## hexagonal MoS₂(0001)/hexagonal CdS(0001)A
r2SCAN+rVV10 results
work of separation: 0.357 J/m²
shortest distance across: 3.11 Å
interface dipole: -0.227 eV

## monoclinic Ga₂O₃(100)/cubic CuI(100) stack
r2SCAN+rVV10 with HSE06 band edges results
valence offset (film less substrate): -3.29 eV
conduction offset (film less substrate): -1.68 eV
experiment: the interface of CuI with Ga2O3 (β): valence band offset 0.25 eV (in size, 298 K, CuI film by iodination of sputtered Cu, XPS core-level); the interface of Ga2O3 with CuI: conduction band offset 1.25 eV (in size, XPS Kraut method)

## BiMgZnInO₆ in #146
HSE06 with spin-orbit coupling where it matters, at 300 K results
density-of-states mass of the electrons in HSE06: 0.30 mₑ

## cubic Bi₂Sn₂O₇(110)/monoclinic Ba₂TiO₄(101̄) stack
r2SCAN+rVV10 with HSE06 band edges results
valence offset (film less substrate): -0.482 eV
conduction offset (film less substrate): -2.74 eV

## P4/mmm TiAl(110) on P42/mnm MgSb2O6(101), fit 3
r2SCAN+rVV10 results
shortest distance across: 1.78 Å
interface dipole: -0.995 eV

## InGaAs₂(110) with a Rh₂Si overlayer
r²SCAN results
interface energy: 1.01 J/m²

## GaP(001) with an ErSi overlayer
r2SCAN with HSE06 band edges results
remark: this method failed a lab check: a barrier's change between two contacts on one III–V crystal; this method failed a lab check: a barrier's change between two nitrides or other such compounds on Si or Ge; 4f levels left out
electron barrier: 0.980 eV
hole barrier: 1.25 eV

## cubic Pt(100) on top of monoclinic Ga₄GeO₈(201̄)
r2SCAN+rVV10 with HSE06 band edges results
remark: this method failed a lab check: a barrier's change between two metals on one substrate
electron barrier: -0.0972 eV
hole barrier: 4.35 eV